Calculated properties

Nb-Al compound NbAl₃ in I4/mmm, Si_{Al}, the lowest of the inequivalent sites, rich limits set by the pure elements or spontaneous vacancies, ignoring other compounds / PBEsol on r2SCAN geometries (remark: not checked against measurements) / solution energy (Nb-rich, Si from bulk Si) -0.53 eV / solution energy (Al-rich, Si from bulk Si) 0.04 eV
vanadium nitride VN in P6̄m2, Cd_{V} / PBEsol on r2SCAN geometries (remark: not checked against measurements; a structure wasn't relaxed in its final electronic state) / solution energy (against bulk Cd and bulk V) 7.04 eV
Si₀.₅Ge₀.₅(100)-(2×1) with the dangling bond of every dimer atom saturated by one H, Si atom (in C4H13N2Si; bonded to H and 2 N, and to Si of the surface) of the adsorbed product of the step Si-H* + SiH(NMe2)3 → Si-SiH(NMe2)2* + HNMe2, coverage 0.82 per nm² / HSE06 ΔSCF on r2SCAN+rVV10 geometries (remark: its lab check passed, but had no case like this; one random arrangement of the alloy; the product may have lower forms) / core-level Si 2p3/2 binding energy (from the vacuum level of the adsorbate-free surface, calibrated to one measured line) 104.98 eV / core-level Si 2p3/2 binding-energy shift (relative to the substrate's own line) 0.98 eV
amorphous oxide with a metal composition of In:Ga:Zn = 1:3:6, O atom (bonded to 1 Ga and 2 Zn; 3.29 Å from the defect) at an O vacancy holding two H (charge +2; as one H on metal and a hydroxyl; the missing O was bonded to 1 Ga and 3 Zn; nearest metals Ga at 1.6 Å, Zn at 2.1 Å, Zn at 2.1 Å, Zn at 2.6 Å and In at 3.4 Å) / LAK on r2SCAN geometries (remark: such values missed their lab check; a learned potential made the glass) / quadrupole coupling C_Q of ¹⁷O 4.77 MHz
a Ga dangling bond (backed by three N) with added SH near the interface of Al2SiO5 on GaN(0001), 0.8 Å into the GaN from interface 1, the Ga face, (0001), of GaN against Al2SiO5 / TASK (remark: one site in one model; a lower structure may be missing; the passivant also bonds to other atoms; a nearby site is lower; a lower state of another sort isn't counted; includes a wider rearrangement of the stack; its depth differs with its charge; the same calculation in HSE06 missed its lab check) / transition level above valence band of GaN (+2/0) 1.02 eV
interstitial O in amorphous Ga-Zn oxide (Ga:Zn = 1:1), at a site where it rests at charge 0 as a peroxide ion, with O bonded to Zn at 1.96 Å, Zn at 2.07 Å, and O bonded to Zn at 2.03 Å, Zn at 2.16 Å, Zn at 2.19 Å, Zn at 2.42 Å / HSE06 hybrid DFT (remark: a learned potential made the glass; not checked against measurements, and a related check on crystals missed; a single hole may be bound too weakly; one site in one model; may include the glass's own relaxation; a lower form of another sort isn't counted) / effective correlation energy U -1.04 eV
wurtzite GaN in P6₃mc, (Si_{Ga}–Cd_{Ga}) defect complex, charge +1, spin 1/2, about C1 symmetry, nucleus: Ga with 4 N at 1.92 to 1.99 Å, 1.95 Å from the atom with the most spin / DD-PBE0 on HSE06 geometries (remark: the isotropic part lacks core polarization) / isotropic ⁶⁹Ga hyperfine coupling a -86.4 MHz / axial ⁶⁹Ga hyperfine coupling b (A∥ = a + 2b) 1.56 MHz
monoclinic CoGe / r2SCAN meta-GGA (remark: not checked against measurements) / electron-phonon coupling constant λ 0.275 / transport electron-phonon coupling constant λ_tr (xx, along a) 0.280 / transport electron-phonon coupling constant λ_tr (yy, along b) 0.245 / transport electron-phonon coupling constant λ_tr (zz) 0.335 / logarithmic average phonon energy ω_log 18.0 meV
the reaction Hf(CH3O)(MeCp)2(CH3)* + H* → Hf(CH3O)(MeCp)2* + CH4* on Hf/N-terminated HfN(100) / harmonic transition-state theory on rev-vdW-DF2 (remark: this method missed its lab check on barriers; the barrier may be far too high, as the path may not begin at the reactant's lowest pose) / log10 of the forward rate constant in s⁻¹ (200 °C, per site at unit coverages) -12.5 / log10 of the forward rate constant in s⁻¹ (300 °C, per site at unit coverages) -8.4 / log10 of the forward rate constant in s⁻¹ (400 °C, per site at unit coverages) -5.4 / log10 of the backward rate constant in s⁻¹ (300 °C, per site at unit coverages) -7.4
atomic H on Si-terminated TaSi₂(101̄2) with 7.9 Si per nm² preadsorbed, 1.53 nm² cell / r2SCAN+rVV10//rev-vdW-DF2 (remark: the same calculation in rev-vdW-DF2 missed its lab check on clean surfaces) / formation energy (against H2(g)) -0.15 eV / change in adsorption energy from the clean surface (positive if weaker) 0.31 eV
hydroxylated bixbyite Y2O3(111), with 3.1 bridging OH per nm², Hf atom (in Cl3Hf; bonded to 3 Cl, and to 3 O of the surface) of reacted HfCl4 (split into Cl3Hf (on O and Y) and Cl (on Y)), coverage 0.52 per nm² / PBEsol ΔSCF on r2SCAN+rVV10 geometries (remark: not checked against measurements; other products may be lower; less sure for a transition metal in a compound) / core-level Hf 4f7/2 binding-energy shift (relative to Hf bonded to 4 Cl in gaseous HfCl4) -4.02 eV
α-cristobalite SiO2(101) with 4.9 single silanols per nm², Cl atom (bonded to W; one of 2 alike) of intact adsorbed WO2Cl2, coverage 0.61 per nm² / PBEsol ΔSCF on r2SCAN+rVV10 geometries (remark: not checked against measurements) / core-level Cl 2p3/2 binding-energy shift (relative to Cl bonded to W in gaseous WO2Cl2) -1.23 eV